H interstitial at the TiN/Si interface with TiN(001) ∥ Si(001), 1.35 x 10^14 cm^-2 by DFT-r2SCAN (remark: the contact is strongly strained; an idealized interface; this method failed its lab check) => segregation energy (from the interior of Si) -1.87 eV, segregation energy (from the interior of TiN) -2.47 eV, partition energy (inside TiN less inside Si) 0.60 eV
ScNi2Ga on N-terminated diamond(111) by DFT-r2SCAN => interface energy 4.08 J/m²
In₀.₁₈₇₅Al₀.₁₂₅Ga₀.₆₈₇₅N/GaN heterojunction on GaN(101̄0) by HSE06 with spin–orbit coupling => electron barrier from the first layer into the second 0.323 eV, calculated first layer's gap 2.790 eV, calculated second layer's gap 3.222 eV
Ni(110) [Fm3̄m] with a SrZrO₃(001) [Pnma] overlayer by r2SCAN+rVV10 (remark: this method missed its lab check) => electronic permittivity of the film along the normal 4.28
NbNi₃/In₂AsP(110) Schottky contact by DFT-r2SCAN => interface energy 0.60 J/m²
GeTe(100) [Fm3̄m]/C(111) [Fd3̄m] heterostructure by r2SCAN+rVV10 with HSE06 band edges => valence offset (film less substrate) 1.07 eV, conduction offset (film less substrate) -3.96 eV
YZn₃/6H-SiC(0001̄) Schottky contact by r2SCAN with HSE06 band edges (remark: this method failed its lab check) => electron barrier 1.85 eV, hole barrier 1.06 eV
YNi₃/AlGaN₂(0001) Schottky contact by DFT-r2SCAN => interface energy 0.91 J/m²